{"compound": "PuP2O6F2", "space_group": "C2/m", "method": "r2SCAN+rVV10", "plutonium 6d occupation number per atom": 1.4, "DOS-weighted average of E − E_VBM over occupied Pu 6d states [eV]": -4.53, "plutonium 5f occupation number per atom": 4.7, "DOS-weighted average of E − E_VBM over occupied Pu 5f states [eV]": -1.19, "phosphorus 3p occupation number per atom": 1.0, "DOS-weighted average of E − E_VBM over occupied P 3p states [eV]": -5.90}
{"compound": "Y6Pd5Ga", "space_group": "#65", "method": "r2SCAN", "yttrium 4d occupation number per atom": 2.0, "centre of gravity of the occupied Y 4d states with respect to the Fermi energy [eV]": -2.33, "palladium 4d occupation number per atom": 9.3, "centre of gravity of the occupied Pd 4d states with respect to the Fermi energy [eV]": -3.35, "gallium 4s occupation number per atom": 1.2, "centre of gravity of the occupied Ga 4s states with respect to the Fermi energy [eV]": -6.38}
{"compound": "Ba2Mg4InSn3", "space_group": "#115", "method": "r2SCAN", "barium 5p occupation number per atom": 6.0, "centre of gravity of the occupied Ba 5p states with respect to the Fermi energy [eV]": -13.86, "indium 5s occupation number per atom": 1.6, "centre of gravity of the occupied In 5s states with respect to the Fermi energy [eV]": -5.08, "indium 5p occupation number per atom": 2.8, "centre of gravity of the occupied In 5p states with respect to the Fermi energy [eV]": -1.91}
{"compound": "Sc2Hf2Sn2C", "space_group": "#139", "method": "r2SCAN", "tin 5p occupation number per atom": 3.2, "centre of gravity of the occupied Sn 5p states with respect to the Fermi energy [eV]": -2.51, "carbon 2p occupation number per atom": 3.3, "centre of gravity of the occupied C 2p states with respect to the Fermi energy [eV]": -3.72}
{"compound": "Sr2ScAu4Ga3", "space_group": "P-4m2", "method": "r2SCAN", "scandium 3d occupation number per atom": 1.8, "centre of gravity of the occupied Sc 3d states with respect to the Fermi energy [eV]": -2.17, "gold 5d occupation number per atom": 9.6, "centre of gravity of the occupied Au 5d states with respect to the Fermi energy [eV]": -5.14, "gallium 4s occupation number per atom": 1.5, "centre of gravity of the occupied Ga 4s states with respect to the Fermi energy [eV]": -6.45}
{"compound": "C10H9Cl2N3Zn", "space_group": "P-1", "method": "r2SCAN+rVV10", "zinc 3d occupation number per atom": 10, "DOS-weighted average of E − E_VBM over occupied Zn 3d states [eV]": -5.38, "carbon 2p occupation number per atom": 2.8, "DOS-weighted average of E − E_VBM over occupied C 2p states [eV]": -5.35, "nitrogen 2p occupation number per atom": 3.7, "DOS-weighted average of E − E_VBM over occupied N 2p states [eV]": -5.52}
{"compound": "Rb3Cd2ZnF9", "space_group": "#164", "method": "r2SCAN", "rubidium 4p occupation number per atom": 6.0, "DOS-weighted average of E − E_VBM over occupied Rb 4p states [eV]": -8.08, "cadmium 4d occupation number per atom": 9.9, "DOS-weighted average of E − E_VBM over occupied Cd 4d states [eV]": -5.46, "zinc 3d occupation number per atom": 10, "DOS-weighted average of E − E_VBM over occupied Zn 3d states [eV]": -2.98}
{"compound": "C10H8N2O4", "space_group": "P21", "method": "r2SCAN+rVV10", "carbon 2p occupation number per atom": 2.7, "DOS-weighted average of E − E_VBM over occupied C 2p states [eV]": -4.53, "hydrogen 1s occupation number per atom": 0.7, "DOS-weighted average of E − E_VBM over occupied H 1s states [eV]": -5.06, "oxygen 2p occupation number per atom": 4.5, "DOS-weighted average of E − E_VBM over occupied O 2p states [eV]": -2.98}
{"compound": "KLiPaS3", "space_group": "#63", "method": "r2SCAN", "potassium 3p occupation number per atom": 6.0, "DOS-weighted average of E − E_VBM over occupied K 3p states [eV]": -14.78, "protactinium 6d occupation number per atom": 2.4, "protactinium 5f occupation number per atom": 1.8, "DOS-weighted average of E − E_VBM over occupied Pa 5f states [eV]": -1.25, "sulfur 3p occupation number per atom": 4.8}
{"compound": "SmAg2Ge2", "space_group": "#139", "method": "r2SCAN", "samarium 5d occupation number per atom": 2.2, "centre of gravity of the occupied Sm 5d states with respect to the Fermi energy [eV]": -2.59, "silver 4d occupation number per atom": 9.8, "centre of gravity of the occupied Ag 4d states with respect to the Fermi energy [eV]": -5.50, "germanium 4s occupation number per atom": 1.4, "centre of gravity of the occupied Ge 4s states with respect to the Fermi energy [eV]": -9.25}
{"compound": "Rh2IrO6", "space_group": "P42/mnm", "method": "r2SCAN", "rhodium 4d occupation number per atom": 7.0, "centre of gravity of the occupied Rh 4d states with respect to the Fermi energy [eV]": -3.48, "iridium 5d occupation number per atom": 6.5, "centre of gravity of the occupied Ir 5d states with respect to the Fermi energy [eV]": -4.30, "oxygen 2p occupation number per atom": 4.8, "centre of gravity of the occupied O 2p states with respect to the Fermi energy [eV]": -4.98}
{"compound": "Nd5Sb3", "space_group": "#193", "method": "r2SCAN+rVV10", "neodymium 5d occupation number per atom": 2.3, "centre of gravity of the occupied Nd 5d states with respect to the Fermi energy [eV]": -1.68, "antimony 5s occupation number per atom": 1.5, "centre of gravity of the occupied Sb 5s states with respect to the Fermi energy [eV]": -9.48, "antimony 5p occupation number per atom": 3.7, "centre of gravity of the occupied Sb 5p states with respect to the Fermi energy [eV]": -2.74}